- cubic HfO2 (Fm-3m), at 6 GPa: DFT-PBE (remark: without LO-TO splitting) ω$_{max}$(Γ) 583 cm⁻¹ [measured: HfO2 (monoclinic, P21/c) at ambient pressure: highest zone-centre phonon 774 cm⁻¹ (highest Raman-active mode, Raman spectroscopy)]
- SnPtS$_{4}$ (P3m1): PBE+D3(BJ) shear modulus (VRH average) 26.67 GPa, E$_{Hill}$ 66.44 GPa, stiffness matrix element C11 156.8 GPa, stiffness matrix element C12 45.81 GPa, stiffness matrix element C13 18.07 GPa
- LaScO$_{3}$ (P3m1): PET-OMat-S (machine-learned potential) (remark: without LO-TO splitting) ω$_{max}$(Γ) 578 cm⁻¹
- Hf$_{2}$ZrNbO$_{8}$ (Pmm2): DFT-PBEsol a-axis length 3.556 Å, b-axis length 3.556 Å, c 10.19 Å, D$_{calc}$ 8.622 g/cm^3, nearest-neighbor distance averaged over all atoms 2.057 Å, minimum first-shell coordination distance d$_{min}$ of O 2.038 Å
- InGaAl2Se6 (Cm): DFT-PBE (remark: doubtful) hole conductivity effective mass (directional harmonic mean) 0.714 m₀
- VCo2Al (Fm-3m): MACE-MPA-0 (machine-learned potential) shear modulus (VRH average) 49.82 GPa, E$_{Hill}$ 138.0 GPa, stiffness matrix element C11 215.1 GPa, stiffness matrix element C12 191.0 GPa, stiffness matrix element C44 114.7 GPa, Hill-averaged Poisson ratio 0.385
- Ni4CdGe (P-6m2): PET-OMat-S (machine-learned potential) compression modulus 153 GPa
- Nb$_{3}$WC$_{2}$ (Cm), under uniaxial strain of -0.5% in the [001] direction: DFT (r2SCAN) electronic density of states near the Fermi level (within about 0.2 eV) 0.397 states/eV per atom, E$_{strained}$ − E$_{unstrained}$ 0.435 meV per atom, σ (uniaxial, tension positive) -1.930 GPa
- Y$_{3}$Sc$_{2}$BN$_{6}$ (P2/m): PET-OMat-S (machine-learned potential) formation enthalpy -1.1 eV per atom
- PtCuAl (F-43m): DFT-PBE formation enthalpy -0.3 eV per atom
- GaAlAsSb (P3m1): PBE+D3(BJ) (remark: without LO-TO splitting) ω$_{max}$(Γ) 327 cm⁻¹
- Na$_{2}$O$_{6}$BrCl (Cm): DFT-PBE average electron effective mass 0.92 m₀
- Al$_{3}$TaO$_{7}$ (C222$_{1}$): DFT-PBE average electron effective mass 0.78 m₀
- Cd$_{6}$S$_{5}$Se (P3m1): PBE+D3(BJ) average electron effective mass 0.10 m₀
- Ge8Si7C (Cm), -2.4% uniaxial strain along [001], other dimensions held: PET-OMat-S (machine-learned potential) E$_{strained}$ − E$_{unstrained}$ 6.010 meV per atom, σ (uniaxial, tension positive) -3.940 GPa
- CuPt-ordered AlGaAs$_{2}$ (R3m): DFT-PBE (remark: without LO-TO splitting) ω$_{max}$(Γ) 348 cm⁻¹